| crystal | method | remark | thermochemical reaction threshold ΔE(0 K) [eV] |
|---|---|---|---|
| gas-phase dissociative ionization e⁻ + AsH2(OtBu) → AsH(OtBu) + H⁺ + 2 e⁻ | PBE0-D3(BJ)//ωB97X-D3(BJ) | not checked against measurements | 16.43 |